Q: What does DFT (PBEsol) give for GaAl2N3 [P3m1] (+1.5% biaxial strain in the (10-10) plane)?
A: The volume is 11 Å³ per atom.